DFT results

| Formula | Method | r(Mo–O) within the adsorbate [angstrom] |
|---|---|---|
| MoOI3 adsorbed on tetragonal MoSi2(110) with mixed Mo/Si termination | rev-vdW-DF2 | 1.82 |